Computed values

Calculations on Ca3Ni6Sb5 (space group Pmmn) with r2SCAN meta-GGA yield a resistivity times mean free path along worst axis of 42.6 ×10⁻¹⁶ Ω m². With r2SCAN+U, we obtain for Sr2Pb2HoCu3O8 (space group P4/mmm) an electrons per atom (filled shells, Pb 6s) of 1.8, a band centre from the valence band top (filled shells, Pb 6s) of -6.65 eV, an electrons per atom (filled shells, Pb 6p) of 1.2, a band centre from the valence band top (filled shells, Pb 6p) of -3.29 eV, an electrons per atom (filled shells, Ho 5d) of 1.2 and a band centre from the valence band top (filled shells, Ho 5d) of -3.83 eV. Calculations on Sc$_{5}$Zr$_{5}$Ga$_{6}$ (space group Amm2) with r2SCAN meta-GGA yield a mean Bader charge (Sc) of 1.42 e, a mean Bader charge (Zr) of 1.02 e and a mean Bader charge (Ga) of -2.04 e. With r2SCAN+rVV10, we obtain for YAuGeTe$_{3}$ (space group Cmcm) an interband onset of 0.64 eV, a sunlight absorbed by an opaque piece of 57 %, a daylight through a 10 nm film of 23 %, a width of hyperbolic range of 0.00 eV and a mean interband ε2 from 800 to 2500 nm of 2.9. Calculations on HgScPuO$_{6}$ (space group P-31c) with r2SCAN meta-GGA yield a hole mass (in the ab plane) of 3.1 m_e and a hole mass (along c) of 2.4 m_e. With r2SCAN meta-GGA, we obtain for CrFeNi (space group I4mm) a states at the Fermi level per eV per atom of its element (Cr 3d) of 0.36, a states at the Fermi level per eV per atom of its element (Fe 3d) of 0.045 and a states at the Fermi level per eV per atom of its element (Ni 3d) of 0.49. With r2SCAN+U, we obtain for RbVOF3 (space group Pbam) a mean Bader basin volume (Rb) of 25.9 Å³, a mean Bader basin volume (V) of 7.3 Å³, a mean Bader basin volume (O) of 18.9 Å³ and a mean Bader basin volume (F) of 14.3 Å³. Calculations on PuHBrCl (space group R3m) with r2SCAN+rVV10 yield a mean Bader basin volume (Pu) of 19.1 Å³, a mean Bader basin volume (H) of 7.1 Å³, a mean Bader basin volume (Br) of 33.3 Å³ and a mean Bader basin volume (Cl) of 29.0 Å³. Calculations on CaLaIr (space group Pnma) with r2SCAN meta-GGA yield a wavelength (dip in reflectance) of 650 nm and a reflectance (dip in reflectance) of 37 %. Calculations on Na$_{2}$SrCeS$_{4}$ (space group P2/m) with HSE06 hybrid DFT yield a calculated least direct gap of 2.28 eV, a calculated band gap with spin-orbit coupling of 1.97 eV and a calculated least direct gap with spin-orbit coupling of 2.17 eV. With r2SCAN meta-GGA, we obtain for Zr2Rh12Si7 (space group P-3) a mean Bader charge (Zr) of 1.83 e, a mean Bader charge (Rh) of -0.82 e and a mean Bader charge (Si) of 0.89 e. With r2SCAN meta-GGA, we obtain for Zr4CSb2As (space group P-3m1) a formation energy of -0.93 eV/atom. With r2SCAN meta-GGA, we obtain for CaPd$_{2}$GaSi (space group P4/nmm) an elastic constant (C11) of 139 GPa, an elastic constant (C12) of 72.2 GPa, an elastic constant (C13) of 98.3 GPa, an elastic constant (C33) of 144 GPa, an elastic constant (C44) of 38.7 GPa and an elastic constant (C66) of 26.6 GPa. With r2SCAN meta-GGA, we obtain for Ag$_{4}$Br$_{2}$Cl$_{2}$F (space group C2/m) a mean spins with what they induce (Br) of 0.09 μB and a mean spins with what they induce (Cl) of 0.05 μB. Calculations on La$_{3}$YGe$_{2}$ (space group Immm) with r2SCAN meta-GGA yield a plasma frequency of 2.38 eV, a rms Fermi velocity of 3.16 ×10⁵ m/s, a resistivity times mean free path of 28.5 ×10⁻¹⁶ Ω m², a lowest plasma frequency of 1.13 eV, a highest plasma frequency of 2.82 eV and a resistivity times mean free path along best axis of 20.4 ×10⁻¹⁶ Ω m². With r2SCAN meta-GGA, we obtain for BaLaAu$_{2}$ (space group P2$_{1}$/m) an electrons per atom (filled shells, Ba 5p) of 5.9, a band centre from the Fermi level (filled shells, Ba 5p) of -14.05 eV, an electrons per atom (filled shells, La 5d) of 2.4, a band centre from the Fermi level (filled shells, La 5d) of -2.16 eV, an electrons per atom (filled shells, La 4f) of 0.1 and a band centre from the Fermi level (filled shells, La 4f) of -2.40 eV. Calculations on LiAgNpO$_{5}$ (space group C2/c) with r2SCAN meta-GGA yield an electron mass (at 5° from c) of 1.6 m_e, an electron mass (at 5° from the normal to the bc plane) of 6.5 m_e and an electron mass (along b) of 29 m_e. With r2SCAN meta-GGA, we obtain for Ba$_{2}$Zn$_{3}$AlGe$_{4}$ (space group P-4m2) a states at the Fermi level per eV per atom of its element (Ba 5d) of 0.12, a states at the Fermi level per eV per atom of its element (Zn 3d) of 0.008, a states at the Fermi level per eV per atom of its element (Al 3p) of 0.082, a states at the Fermi level per eV per atom of its element (Ge 4s) of 0.028 and a states at the Fermi level per eV per atom of its element (Ge 4p) of 0.22. With r2SCAN meta-GGA, we obtain for TiMn$_{2}$Rh$_{3}$ (space group P4/mmm) a formation energy of -0.65 eV/atom. With r2SCAN meta-GGA, we obtain for TaNb5Ru6 (space group Cmmm) a permittivity at 633 nm (ε1) of 7.7 and a permittivity at 633 nm (ε2) of 26. Calculations on Ca$_{2}$ScPt$_{7}$Si$_{3}$ (space group I-4m2) with r2SCAN meta-GGA yield a plasma frequency of 3.00 eV, a rms Fermi velocity of 5.06 ×10⁵ m/s, a resistivity times mean free path of 28.6 ×10⁻¹⁶ Ω m², a lowest plasma frequency of 1.56 eV, a highest plasma frequency of 3.51 eV and a resistivity times mean free path along best axis of 20.9 ×10⁻¹⁶ Ω m². Calculations on the 237Np Mössbauer spectrum of LaAlNpO6 (space group P-31c) with r2SCAN meta-GGA yield an isomer shift against NpAl2 (Np) of -62 mm/s. Calculations on Ta$_{6}$W$_{3}$Mo (space group P2$_{1}$/m) with r2SCAN meta-GGA yield a mean Bader charge (Ta) of 0.48 e, a mean Bader charge (W) of -0.77 e and a mean Bader charge (Mo) of -0.58 e. With r2SCAN meta-GGA, we obtain for SrPt$_{4}$Ga$_{6}$ (space group P-6m2) a width of hyperbolic range of 0.00 eV and a mean interband ε2 from 800 to 2500 nm of 54.